Computed values

| formula | symmetry | case | functional | remark | result | experimental value |
|---|---|---|---|---|---|---|
| WNb3 | P4/mmm | on the lattice of WMo3 | PW91 | - | DOS near EF (about ±0.2 eV) 0.912 states/eV per atom; average electron speed at the Fermi level 6.390 10⁵ m/s | - |
| PbSiAs2 | R3m, rhombohedral | - | DFT (LDA) | - | DOS near EF (about ±0.2 eV) 0.149 states/eV per atom | - |
| AlAg | R-3m, rhombohedral | (0001) biaxial strain, ε = +1.2% | DFT (PBEsol) | - | DOS near EF (about ±0.2 eV) 0.337 states/eV per atom; average electron speed at the Fermi level 10.09 10⁵ m/s; strain energy 2.277 meV per atom; direction-averaged in-plane stress σip (positive for tension) 2.011 GPa | - |
| Ni3Sb | R-3m | on the lattice of Ni3Ru | DFT (PBE) | - | DOS near EF (about ±0.2 eV) 1.298 states/eV per atom; average electron speed at the Fermi level 2.379 10⁵ m/s; spin polarization P close to the Fermi level -51.69 %; largest atomic spin magnetic moment 0.523 Bohr magnetons | - |
| NbFeAs2Cl2 | P-6m2, hexagonal | (0001) biaxial strain, ε = +1% | DFT (PBE) | - | DOS near EF (about ±0.2 eV) 0.578 states/eV per atom; spin polarization P close to the Fermi level 24.67 %; largest atomic spin magnetic moment 0.417 Bohr magnetons | - |
| Au4N3Br2Cl | C2, monoclinic | under uniaxial strain of +3% in the [100] direction | DFT (PBE) | doubtful | DOS near EF (about ±0.2 eV) 0.314 states/eV per atom | - |
| Cu3Au-type Pt3V | - | constrained to the VZn3 lattice | DFT (PBEsol) | - | DOS near EF (about ±0.2 eV) 0.937 states/eV per atom; average electron speed at the Fermi level 2.994 10⁵ m/s; spin polarization P close to the Fermi level 70.46 %; largest atomic spin magnetic moment 1.276 Bohr magnetons | unstrained Pt3V (phase not stated): ordered moment = 1 μB (for V, 1.7 K, atomically ordered) |
| FeSb2 | I4/mcm | +1% uniaxial strain along [001] | DFT (r2SCAN) | - | DOS near EF (about ±0.2 eV) 0.564 states/eV per atom; largest atomic spin magnetic moment 2.394 Bohr magnetons | - |
| CoRuMo2 | P4/mmm, tetragonal | constrained to the Ta2RuCo lattice | optB86b-vdW | - | DOS near EF (about ±0.2 eV) 1.853 states/eV per atom; average electron speed at the Fermi level 2.326 10⁵ m/s; spin polarization P close to the Fermi level -14.88 %; largest atomic spin magnetic moment 1.443 Bohr magnetons | - |
| ZnPdMn2 | P4/mmm, tetragonal | - | DFT (PBE) | not the ground state | DOS near EF (about ±0.2 eV) 0.600 states/eV per atom; average electron speed at the Fermi level 4.658 10⁵ m/s; spin polarization P close to the Fermi level -37.12 %; largest atomic spin magnetic moment 3.580 Bohr magnetons | - |
| Zn2SeTe | P-6m2 | on the lattice of Mn2SeTe | revPBE | - | DOS near EF (about ±0.2 eV) 0.176 states/eV per atom; average electron speed at the Fermi level 4.545 10⁵ m/s | - |
| CuNi3 | Cmmm, orthorhombic | - | BLYP | - | DOS near EF (about ±0.2 eV) 1.279 states/eV per atom; average electron speed at the Fermi level 2.735 10⁵ m/s; spin polarization P close to the Fermi level -67.38 %; largest atomic spin magnetic moment 0.585 Bohr magnetons | - |